RPBE//rev-vdW-DF2 gives the reaction Me-amd* → CH3NC(CH2)NCH3* + H* on Si-terminated IrSi(011) (axes b < a < c) (Me-amd: N,N'-dimethylacetamidinate) an energy barrier for the surface reaction from the adsorbed initial state of 1.56 eV.
rev-vdW-DF2 on r2SCAN+rVV10 geometries predicts that the reaction Si-CH3 + H2O → Si-OH + CH4 of one molecule with one Si-CH3 bond in hydrogenated amorphous silicon carbide (a-SiC:H, 42 at.% H, Si40C44H60 cell) (one Si–C bond (1.85 Å, chosen for a low saddle-point energy), Si under attack 4-fold coordinated by C, leaving C shared by 3 H and 1 Si at 105°, 111° and 116° to the bond) (remark: the same calculation in r2SCAN+rVV10 missed its lab check on reaction energies; the glass is a bond-switching model) has a ΔE_rxn (vs. free molecule + empty glass, by-product removed to the gas phase, negative = favourable) of -1.29 eV.
TASK gives a Si dangling bond (backed by two Si and one O) with B in place of the Si near the interface of Al2O3 on Si(001) (0.6 Å into the Si from interface 2, the lower (001) face of Si against Al2O3) (remark: one site in one model; shallow levels aren't counted) a stable defect charge state q from VBM to CBM of Si of 0.00 e.
RPBE//r2SCAN+rVV10 gives the reaction O-H* + HfCl4 → O-HfCl3* + HCl (first ligand exchange) on hydroxylated monoclinic HfO2(001) surface with a bridging OH density of 7.6 nm⁻² (1.06 nm² simulation cell) (remark: not checked against measurements) an adsorption energy before reaction, E(adsorbed) − E(separated) of -0.53 eV, a reaction energy from separated reactants to separated products of 0.13 eV, a reaction energy from separated reactants to separated products, best site found of -0.58 eV, an energy change from separated reactants to products still adsorbed on the surface of 0.35 eV and a desorption energy of the gaseous product of -0.21 eV.